Simulation summary

Formula & Space group & System & Method & Remark & Substitution energy [eV] \\
\hline
In3Se4 & R-3m & Sb substituting for In (6-fold site), 1 in 12 & r2SCAN+rVV10 & - & 1.4 \\
Ga$_{6}$Rh$_{4}$Y & P$\bar{6}$m2, No. 187 & Pt replacing Rh (9-fold site), 1 out of 12 & r2SCAN & - & -0.3 \\
AuPd$_{2}$Sc$_{5}$ & I4/mcm, No. 140 & Zr replacing Sc (12-fold site), 1 out of 20 & r2SCAN+SOC & doubtful: it includes the strain energy of another functional's geometry & 0.5 \\
chalcopyrite-type CuPN$_{2}$ & - & Cr replacing P, 1 out of 8 & MACE-MPA-0 (machine-learned potential) & - & 0.2 \\
Pt$_{5}$Se$_{6}$Te$_{4}$ & P3m1, No. 156 & Cl replacing Se (site 4 of 6), 1 out of 18 & r2SCAN+D3(BJ)-ATM & doubtful: it includes the strain energy of another functional's geometry & 0.2 \\
Ga$_{2}$AsSb & Pmn2$_{1}$, No. 31 & Al replacing Ga (site 3 of 4), 1 out of 16 & r2SCAN+D3(BJ)-ATM & - & -0.2 \\
AsP3 & - & Te substituting for As in a sheet, 1 in 12 & PBEsol & - & 1.2 \\
Sc$_{6}$Si$_{2}$C & Fm$\bar{3}$m, No. 225 & Zr replacing Sc, 1 out of 24 & PET-OMAD-S (machine-learned potential) & - & 0.1 \\
PtCs$_{4}$O$_{4}$ & I4/m, No. 87 & F replacing O, 1 out of 16 & HSE06 & - & -2.3 \\
Y5Se5S2 & C2/m & Te substituting for S, 1 in 6 & r2SCAN & - & 1.7 \\
ZnAg$_{3}$Y$_{4}$ & P4/mmm, No. 123 & Au replacing Zn, 1 out of 4 & AM05 & doubtful: it includes the strain energy of another functional's geometry & -0.9 \\
Ga$_{4}$CuPt$_{3}$Y$_{2}$ & C222, No. 21 & Hf replacing Y, 1 out of 6 & HSE06 & - & 1.5 \\
Ge$_{4}$SiC & I$\bar{4}$m2, No. 119 & Al replacing Ge (next to 2 C and 2 Ge), 1 out of 20 & r2SCAN & - & -0.7 \\
tetragonal platinum(II) sulfide & - & Bi replacing Pt, 1 out of 16 & r2SCAN & - & 1.6 \\
ZrHf$_{4}$S$_{10}$ & P$\bar{3}$m1, No. 164 & Ta replacing Hf (site 2 of 2), 1 out of 12 & rVV10 & - & 2.1 \\
Al$_{2}$CuRh & Fm$\bar{3}$m, No. 225 & Sn replacing Al, 1 out of 16 & r2SCAN+SOC & - & 1.7 \\
Ti2Mo2Ru & I4/mmm & Mg substituting for Ti, 1 in 10 & r2SCAN+D3(BJ)-ATM & - & 1.9 \\
ScY$_{2}$La$_{3}$Te$_{6}$ & P$\bar{1}$, No. 2 & I replacing Te (next to 3 La, 1 Sc and 2 Y), 1 out of 18 & r2SCAN & - & 1.3 \\
2H-tin disulfide & P$\bar{3}$m1, No. 164 & As replacing S, 1 out of 18 & r2SCAN+D3(BJ) & - & 2.3 \\
RuUSb & P$\bar{6}$2m, No. 189 & Pt replacing Ru (next to 3 Sb and 6 U), 1 out of 9 & PBEsol & - & -0.3 \\
Cu$_{2}$ScO$_{4}$ & C2/c, No. 15 & La replacing Sc, 1 out of 4 & r2SCAN & doubtful: the cells may differ in a second way, such as a distortion that only some of them made, so their differences needn't come from the stated change & 0.0 \\
GaInSe$_{2}$ & R3m, No. 160 & Al replacing Ga (site 1 of 2), 1 out of 8 & PBEsol+D3 & doubtful: it includes the strain energy of another functional's geometry & -0.2 \\
Pb$_{7}$S$_{4}$Se$_{3}$ & Cm, No. 8 & Sb replacing Pb (site 7 of 7), 1 out of 21 & PBEsol & - & 1.2 \\
FeCoScSi$_{2}$ & I$\bar{4}$m2, No. 119 & Os replacing Fe, 1 out of 5 & MACE-MPA-0 (machine-learned potential) & - & 0.1 \\
Zn$_{2}$Ag$_{3}$Mg$_{3}$ & P$\bar{1}$, No. 2 & Pd replacing Ag (8-fold site), 1 out of 12 & PBEsol & - & -1.0 \\
Ca2Au3Ga4Al & C222 & Ge substituting for Ga (site 2 of 3), 1 in 12 & AM05 & doubtful: it includes the strain energy of another functional's geometry & 0.3 \\
FeSi-type RuSi & P213 & Cl substituting for Si, 1 in 16 & r2SCAN & - & 4.2 \\
M'-yttrium tantalate & P2/c, No. 13 & Ag replacing Ta, 1 out of 4 & MACE-MPA-0+D3(BJ) (machine-learned potential) & - & 13.2 \\
Mo4SSeTe6 & P1 & Nb-on-Mo substitution (site 2 of 4), 1/16 substitution & SevenNet-l3i5 (machine-learned potential) & doubtful: it includes the strain energy of another functional's geometry & -0.5 \\
InAlP2 & Pm & Se substituting for P (site 1 of 6), 1 in 12 & r2SCAN & - & 0.6 \\
Ti$_{5}$MgN$_{6}$ & C2/m, No. 12 & Bi replacing Ti (site 1 of 3), 1 out of 15 & r2SCAN+D3(BJ)-ATM+SOC & doubtful: it includes the strain energy of another functional's geometry & 9.9 \\
Al$_{8}$Mn$_{4}$La & C2/m, No. 12 & Pb replacing Al (10-fold site), 1 out of 16 & PBEsol & not the ground state & 1.5 \\